DFT results

Q: What does GGA-PBEsol give for CaCuBi [Pnma, #62]?
A: The cell length a is 7.602 angstrom, the cell parameter along the b axis is 4.616 angstrom, the c-axis lattice parameter is 7.874 angstrom, the mass per unit volume is 7.514 g cm⁻³, the avg. NN distance r<sub>NN</sub> is 2.836 angstrom and the minimum interatomic distance is 2.700 angstrom.

Task: estimate the r²SCAN result for Pt substituting for Al (site 2 of 2) in CaAl2O4 [P21/m] (6.25% Pt).
Answer: net spin magnetic moment per cell 1 μ_B and maximum atom-resolved spin moment 0.543 μ_B

Q: What does GGA-PBEsol give for the (001) surface of SmVO3 [Pnma] (8.1 Å film)?
A: The avg. NN distance r<sub>NN</sub> is 1.978 angstrom, the film thickness t from the outermost nuclear positions is 7.293 angstrom and the minimum interatomic distance is 1.774 angstrom.

Task: estimate the r²SCAN+SOC result for a neutral Au vacancy (site 2 of 2) in MgAu6Ag [P-6m2] (24-atom cell, from the pure elements) (remark: doubtful: it includes the strain energy of another functional's geometry).
Answer: E<sub>form</sub> 0.63 eV

Q: What does HSE06 give for the (001) surface of LaAu6 [C2/c] (8.9 Å film) (remark: doubtful: it includes the strain energy of another functional's geometry)?
A: The E<sub>surf</sub> is 0.86 J/m2.

Task: estimate the MACE-MPA-0 (machine-learned potential) result for LaZn5Ga2 [Immm].
Answer: average volume per atom 18.4 Å³ per atom

Task: estimate the r²SCAN result for a neutral Co-on-Ni antisite (site 4 of 4) in Fe4Co2Pt5Ni5 [Amm2] (32-atom cell).
Answer: density of electronic states g(E) within roughly 0.4 eV on either side of the Fermi level 0.591 states/eV per atom, electron spin polarization in an energy window around E<sub>F</sub> -46.18 %, net spin magnetic moment per cell 44.53 μ_B and maximum atom-resolved spin moment 3.325 μ_B

Task: estimate the GGA-PBEsol result for the (10-10) surface of Ru5Rh [R32] (8.1 Å film).
Answer: density of electronic states g(E) within roughly 0.2 eV on either side of the Fermi level 1.466 states/eV per atom

Q: What does r²SCAN give for the (11-20) surface of PbSnO3 [R-3c] (5.8 Å film)?
A: The E<sub>surf</sub> is 0.46 J/m2.

Task: estimate the r²SCAN result for KAlTi<sub>2</sub>O<sub>6</sub> [C2/c, #15].
Answer: calculated min. direct gap 3.809 eV

Q: What does PET-OMAD-S (machine-learned potential) give for a neutral molybdenum-on-platinum antisite defect (next to 4 Mg and 8 Pt) in MgMoPt<sub>6</sub> [P4/mmm, #123] (32-atom cell, chemical potentials of the pure elements)?
A: The E<sub>form</sub> is 1.23 eV.

Task: estimate the HSE06 result for an indium-for-silicon substitution (site 5 of 5) in triclinic CaSi<sub>2</sub>O<sub>5</sub> (1 out of 8).
Answer: cell length a 6.688 angstrom, cell parameter along the b axis 7.324 angstrom, c-axis lattice parameter 7.730 angstrom, average nearest-neighbor distance at the 4-coordinate dopant site 2.010 angstrom and ΔV/V (per-atom volumes) 5.881 %

Q: What does r²SCAN give for Pt<sub>3</sub>Te<sub>2</sub> [R32, #155]?
A: The enthalpy of formation is -0.26 eV per atom.

Q: What does GGA-PBEsol give for a (100) surface slab of ZrPd<sub>2</sub>Al<sub>5</sub> (thickness: approx. 10 Å, indexing: ordered cell, substitution: Cd for outermost Al)?
A: The WF is 4.39 eV.

Q: What does GGA-PBEsol give for Pd<sub>3</sub>Au<sub>2</sub>AgSn<sub>6</sub> [C2/m, #12]?
A: The density of electronic states g(E) within roughly 0.4 eV on either side of the Fermi level is 0.353 states/eV per atom.

Q: What does SevenNet-l3i5 (machine-learned potential) give for InSiO<sub>3</sub> [P-31m, #162]?
A: The enthalpy of formation is -2.16 eV per atom.